Computed values

r²SCAN predicts that cubic PbHfO3 has a net spin moment of 0.0 Bohr magnetons per atom.
r2SCAN+rVV10 predicts that a (101)-oriented orthorhombic ZnAs surface has a γ_surf of 0.8 J m⁻².